compound, symmetry, system, method, remark, result
SrAl2Si2, P-3m1, -, DFT (r2SCAN), -, formation energy -0.36 eV/atom
Li3Ga7, R-3m, -, r²SCAN+rVV10, -, elongation of the equilibrium shape 1; flatness of the equilibrium shape 1.266; share of the equilibrium shape on its main form of face 49 %; mean surface energy of the equilibrium shape 0.56 J/m²; formation energy of a 5 nm particle -0.157 eV per atom; sphericity of the equilibrium shape 0.92
ZrTi2Ge, Cmcm, -, r²SCAN+rVV10, -, net magnetic moment 0.00 μB/atom
Bi4Rh3IrS4, R3, neutral S vacancy, DFT (r2SCAN), -, change of the net moment by a vacancy 0.00 μB
La2SbI2, P-3m1, -, vdW-DF3-opt2, -, net magnetic moment 0.00 μB/atom
TlPb4Se5(114) surface, I4/mmm, -, r²SCAN+rVV10, -, work function 4.67 eV
HgZn4Se4S, Imm2, (110) surface, DFT (r2SCAN), -, surface energy 0.52 J/m2
Sc3CO2, Immm, -, DFT (r2SCAN), 83% if the elements aren't told apart, share of the equilibrium shape on its main form of face 50 %
LiTaO2, P63/mmc, zinc at an interstitial site, DFT (r2SCAN), -, binding energy of one added Zn atom -7.62 eV; voltage for one added Zn atom -3.81 V; volume that one added Zn atom takes up 24.2 Å³; change of the cell's net moment with one Zn atom added 0.00 μB
LiCaNi2As2, P-3m1, -, DFT (r2SCAN), -, volume 15.8 Å³/atom
CdZn3Se4, P-43m, neon at an interstitial site, "the study of a defect (r²SCAN, against HSE06's band edges)", -, "defect's formation energy in mid-gap, under the growth that favours it 1.15 eV; interstitial's formation energy in mid-gap, from its element 1.15 eV"
KGe2N3(110) surface, Cmc21, -, r²SCAN+rVV10, -, semilocal electron affinity 1.33 eV; semilocal ionisation energy 3.69 eV